First-principles data

Formula; Space group; Case; Theory; Remark; Highest phonon wavenumber at q = 0 (without LO–TO splitting) [cm^-1]; experimental value
cotunnite HfO2; Pnma; +2% biaxial strain in the (010) plane; GGA-PBE; without LO-TO splitting; 659; unstrained HfO2 (monoclinic, P21/c): highest zone-centre phonon 774 cm⁻¹ (highest Raman-active mode, Raman spectroscopy)